With WC, we obtain for the (010) surface plane of RhTaGe (Pnma) (film thickness 3.8 Å) (remark: doubtful) a work function of 4.40 eV.
Calculations on the (11-20) surface of KIrF6 (R-3m) (11.4 Å film) with PBEsol yield a work function of 6.98 eV.
Calculations on a (010) film of Ta3Al (about 10 Å thick (on the ordered crystal's own axes), with Ga for the outermost Al) with PBEsol yield a work function of 4.50 eV.
Calculations on the (110) surface plane of PdScMg₂ (F4̄3m) (film thickness 9.4 Å) with LDA yield a work function of 3.64 eV.
Calculations on the (010) surface plane of AgLa₂F₈ (C2/m) (film thickness 16.9 Å) with HSE06 yield a work function of 6.37 eV.
With vdW-DF-C09, we obtain for the (001) surface of Sr5Sn2 (C2/c) (12.6 Å film) a work function of 2.17 eV.
With HSE06, we obtain for the (010) surface of Mn5Ga6 (Immm) (9.2 Å film) a work function of 4.08 eV.
With HSE06, we obtain for the (100) surface plane of β-Cu₄Ti (film thickness 4.5 Å) a work function of 4.44 eV.
With r²SCAN, we obtain for the (001) surface of V3Zn2N (P4132) (8.1 Å film) a work function of 4.08 eV.
Calculations on the (110) surface plane of GaCoTi₂ (P4/mmm) (film thickness 3.9 Å) with r²SCAN yield a work function of 4.09 eV.
Calculations on the (010) surface plane of Sc₃PTe (P2₁/m) (film thickness 7.8 Å) with PBEsol yield a work function of 3.45 eV.
Calculations on the (110) surface of Hf4TiZn5 (P4/mmm) (6.8 Å film) with HISS+SOC (remark: doubtful: the k-mesh, or the interpolation on it, may be too coarse) yield a work function of 4.54 eV.